[r²SCAN] orthorhombic Sc2Ba2O5 in Ima2: energy of formation = -3.42 eV/atom
[r2SCAN+rVV10] orthorhombic LaAsS in Pnma: energy of formation = -1.93 eV/atom
[r²SCAN] orthorhombic GdSeO3Cl in Pnma: energy of formation = -2.18 eV/atom
[HSE06+D3] wurtz-stannite HgCu2SiS4: energy of formation = -0.52 eV/atom